Calculated properties

MgMnTi<sub>2</sub>O<sub>6</sub> in No. 146 was studied in PET-OMat-S (machine-learned potential), where its volume equals 10.9 Å³ per atom.